hybrid DFT (HSE06) gives a V_O–F complex near the a-Al2O3/β-Ga2O3(-201) interface (3.3 Å on the β-Ga2O3 side of interface 1) (remark: one site in one model; not checked against measurements) a binding energy (positive if bound) relative to interstitial F 4.5 Å into the β-Ga2O3 (Fermi level at the VBM of β-Ga2O3) of 4.69 eV, a binding energy (positive if bound) relative to interstitial F 4.5 Å into the β-Ga2O3 (Fermi level at mid-gap of β-Ga2O3) of 4.69 eV and a binding energy (positive if bound) relative to interstitial F 4.5 Å into the β-Ga2O3 (Fermi level at the CBM of β-Ga2O3) of 2.42 eV.